compound  space group  case  functional  remark  result
Ba₃Tm₄O₉  R32  -  r2SCAN  4f levels left out  calculated band gap 3.89 eV
Pd₅SnSi  P4/mmm  -  PBEsol + SOC  -  superconducting temperature at other mu star (0.10) 0.00 K; superconducting temperature at other mu star (0.16) 0.00 K
GeAsS  Pnna  -  r2SCAN+rVV10  -  highest phonon frequency 416 cm-1; mean phonon frequency 204 cm-1; Debye temperature of the mean phonon frequency 392 K; widest phonon gap 61 cm-1; zero point energy 38.0 meV/atom; isochoric specific heat at 298 K 0.377 J/(g K)
B8 MgTe  -  -  r2SCAN + SOC  The undoped crystal's own electrons and holes change the coefficient by 10 μV/K or more up to 10¹⁸ per cm³ at 900 K, and the second set's often at heavier doping and lower temperature too. Those values hang on the gap, and on giving electrons and holes the same relaxation time. r2SCAN usually makes a gap too narrow. HSE06 gives these bands a gap of 1.24 eV  undoped conductivity over relaxation time (600 K) 7e-05 ×10¹⁸ per Ω m s; undoped conductivity over relaxation time (900 K) 0.0057 ×10¹⁸ per Ω m s
CaCu₂O₃  Pmmn  300 K  r2SCAN  -  median speed (heat carriers along the best direction) 2.2 km/s; median lifetime (heat carriers along the best direction) 3.8 ps
NiRhNbO₆  P4₂nm  -  r2SCAN+U and HSE06  -  largest longitudinal e 1.01 C/m²; largest longitudinal d 10.1 pC/N; largest shear d 13.6 pC/N; size of hydrostatic d 6.1 pC/N; largest longitudinal g 19.4 mV m/N; largest thickness coupling k2 0.6 %
CdZnTe2  P3m1  -  r2SCAN and r2SCAN+rVV10  signs depend on the cell's orientation  Pockels coefficient (r33) -5.74 pm/V; Pockels coefficient (r51) 1.97 pm/V; Pockels coefficient (r13) 1.96 pm/V; Pockels coefficient (r22) 0.10 pm/V
layered perovskite Ca₂Nb₂O₇  P2₁  electrons  HSE06 + SOC  -  Seebeck coefficient at 600 K (doping 1e+18 per cm³) -668 μV/K; Seebeck coefficient at 600 K (doping 1e+19 per cm³) -470 μV/K; Seebeck coefficient at 600 K (doping 1e+20 per cm³) -277 μV/K; Seebeck coefficient at 600 K (doping 1e+21 per cm³) -121 μV/K
MgZn₂S₃  Cmc2₁  -  r2SCAN  -  calculated band gap 3.25 eV
L12 ScAl₃  -  holes  HSE06 + SOC  -  Seebeck coefficient at 900 K (doping 1e+18 per cm³) 2 μV/K; Seebeck coefficient at 900 K (doping 1e+19 per cm³) 2 μV/K; Seebeck coefficient at 900 K (doping 1e+20 per cm³) 2 μV/K; Seebeck coefficient at 900 K (doping 1e+21 per cm³) 1 μV/K
Zr2NiRuBi2  I-42d  -  r2SCAN  signs depend on the cell's orientation  ions' part of the Pockels coefficient (r41) 1.18 pm/V; ions' part of the Pockels coefficient (r63) 1.57 pm/V
SnO  Cmce  -  r2SCAN+rVV10  -  powder d 0.00 pm/V; largest d with pump and harmonic polarised alike 0.00 pm/V
MnAl₂Se₂S₂  C2  300 K  r2SCAN  -  lattice thermal conductivity 8.0 W/(m K); isotopically pure lattice thermal conductivity 8.2 W/(m K); lattice thermal conductivity in 100 nm grains 3.9 W/(m K); lattice thermal diffusivity 5.2 mm²/s; isochoric heat capacity 1.56 MJ/(m³ K); heat capacity weighted anharmonic linewidth percent of frequency 0.90
Ag₂ZnIn₂S₅  Cm  electrons  r2SCAN + SOC  The undoped crystal's own electrons and holes change the coefficient by 10 μV/K or more up to 10¹⁸ per cm³ at 900 K, and the second set's often at heavier doping and lower temperature too. Those values hang on the gap, and on giving electrons and holes the same relaxation time. r2SCAN usually makes a gap too narrow. HSE06 gives these bands a gap of 1.25 eV  highest power factor over relaxation time (300 K) 1.5 ×10¹⁰ W/(m K² s); highest power factor over relaxation time (600 K) 4.1 ×10¹⁰ W/(m K² s); highest power factor over relaxation time (900 K) 7.3 ×10¹⁰ W/(m K² s)
Zn(H₂PO₄)₂·2H₂O  P2₁/c  -  r2SCAN+rVV10  -  rms displacement along one axis at 298 K (Zn) 0.099 Å; rms displacement along one axis at 298 K (H) 0.162 Å; rms displacement along one axis at 298 K (P) 0.095 Å; rms displacement along one axis at 298 K (O) 0.124 Å
Ba₃ScRhO₆  R3̄c  -  r2SCAN  -  rms displacement at 298 K (Ba, c) 0.080 Å; rms displacement at 298 K (Ba, perpendicular to c) 0.076 Å; rms displacement at 298 K (Sc, c) 0.067 Å; rms displacement at 298 K (Sc, perpendicular to c) 0.065 Å; rms displacement at 298 K (Rh, c) 0.056 Å; rms displacement at 298 K (Rh, perpendicular to c) 0.060 Å